{"compound": "CuFr₂F₆", "space_group": "#225", "system": "Ag_Cu defect, 1-in-4 replacement", "method": "r²SCAN-L", "remark": "doubtful: it includes the strain energy of another functional's geometry", "substitution energy E_sub [eV]": 1.3}
{"compound": "VCu₃SSe₃", "space_group": "#160", "method": "HSE06", "stiffness matrix element C33 [GPa]": 56.65, "stiffness matrix element C44 [GPa]": 24.61, "Poisson's ratio from the Hill-averaged bulk and shear moduli": 0.248, "isotropic aggregate VP [km s⁻¹]": 3.606, "transverse acoustic velocity vT in polycrystalline form [km s⁻¹]": 2.088, "ΘD (elastic) [K]": 246.0}
{"compound": "AgPdCa₄", "space_group": "#124", "system": "Zn_Pd defect, 1-in-4 replacement", "method": "r²SCAN+rVV10", "substitution energy E_sub [eV]": 1.1}
{"compound": "CoMn₂Ba₃O₉", "space_group": "#160", "system": "Co_Mn⁰ defect (site 2 of 2), 30 atoms/cell", "method": "r²SCAN", "avg. 1NN radial relaxation around the defect (+ outward, − inward) [Å]": -0.009, "maximum host-atom displacement [Å]": 0.052}
{"compound": "La2PdCu3Ge4", "space_group": "P-4m2", "system": "neutral Cu-on-La antisite, 30-atom cell, from the pure elements", "method": "HSE06", "remark": "doubtful: it includes the strain energy of another functional's geometry", "E_f [eV]": 4.8}
{"compound": "AlZr₃C₂ MAX phase", "system": "Sn_Al defect, 1-in-6 replacement", "method": "GGA-PBEsol", "substitution energy E_sub [eV]": -1.0}
{"compound": "GaBa₂AsP", "space_group": "#59", "method": "SevenNet-0 (machine-learned potential)", "min. optical phonon freq. at Γ (imag. as negative) [1/cm]": 41.62}
{"compound": "Ti₂CSi MAX phase", "system": "Cᵢ⁰ defect, 32 atoms/cell", "method": "r²SCAN", "maximum host-atom displacement [Å]": 0.098}
{"compound": "MnCa₂SbO₆", "space_group": "#12", "system": "Ca_Sb⁰ defect, 40 atoms/cell", "method": "r²SCAN", "remark": "not the ground state", "total spin moment ms of the cell [μ_B]": 13, "maximum site-projected spin moment [μ_B]": 2.925}
{"compound": "CuAuCaGe₂", "space_group": "#119", "system": "V_Au⁰ defect, 25-atom supercell, referenced to the pure elements", "method": "r²SCAN-L", "remark": "doubtful: it includes the strain energy of another functional's geometry", "E_f [eV]": 0.5}
{"compound": "K2MnH6", "space_group": "Fm-3m", "system": "(110) surface, 8.6 Å film", "method": "r²SCAN", "electron affinity χ [eV]": 2.9}
{"compound": "NiSrGe₂", "space_group": "#166", "method": "r²SCAN", "a [Å]": 4.030, "unit-cell parameter c [Å]": 17.25}
{"compound": "SnNa₂Br₄", "space_group": "#65", "system": "In_Sn defect, 1-in-4 replacement", "method": "r²SCAN0", "calculated occupied-unoccupied gap [eV]": 1.754, "total spin moment ms of the cell [μ_B]": 1, "maximum site-projected spin moment [μ_B]": 0.424}
{"compound": "Cu₄Pd", "space_group": "#12", "system": "(010) facet, film thickness 3.7 Å", "method": "HSE06", "remark": "doubtful: it includes the strain energy of another functional's geometry", "specific surface energy [J m-2]": 1.5}
{"compound": "Al₂CuNi", "space_group": "#225", "system": "Li_Cu defect, 1-in-8 replacement", "method": "r²SCAN", "substitution energy E_sub [eV]": 0.1}
{"compound": "Zn₂TiHf", "space_group": "#123", "system": "Sc_Ti defect, 1-in-8 replacement", "method": "GGA-PBEsol", "substitution energy E_sub [eV]": -0.2}